Simulation summary

amorphous InGaZnO4, O atom (bonded to 1 In and 3 Zn; 2.68 Å from the defect) at an O vacancy (charge +2; the missing O was bonded to 1 In and 3 Zn; nearest metals Zn at 2.0 Å, In at 2.2 Å, Zn at 2.4 Å, Zn at 2.7 Å and Zn at 3.3 Å) by HSE06 on r2SCAN geometries (remark: such values missed their lab check; a learned potential made the glass; includes a lasting rearrangement of the glass) => quadrupole coupling C_Q of ¹⁷O 3.06 MHz